Computed values

At the PBEsol level, Nb₃Au₂S₆Te [P-62m, No. 189] shows an enthalpy of formation of -0.88 eV atom⁻¹.
According to PBEsol, Nb₂TaHf₂C₅ [C2/m, No. 12] has an enthalpy of formation of -0.83 eV atom⁻¹.
At the PET-MAD-S 1.6 (machine-learned potential) level, GeSb2S4 [I-4m2] (remark: doubtful: it includes the strain energy of another functional's geometry) shows an enthalpy of formation of -0.15 eV atom⁻¹.
According to SevenNet-0 (machine-learned potential), Fe2CoNi [Pmm2] has an enthalpy of formation of -0.05 eV atom⁻¹.
According to rev-vdW-DF2, Ge₂SbAsTe₅ [P3m1, No. 156] has an enthalpy of formation of -0.08 eV atom⁻¹.
At the r2SCAN level, La₂CH₂ [I-4m2, No. 119] shows an enthalpy of formation of -0.26 eV atom⁻¹.
At the SevenNet-0 (machine-learned potential) level, PbHgSSe [Pmm2, No. 25] shows an enthalpy of formation of -0.28 eV atom⁻¹.
At the PBE level, cubic perovskite lanthanum scandate shows an enthalpy of formation of -3.34 eV atom⁻¹.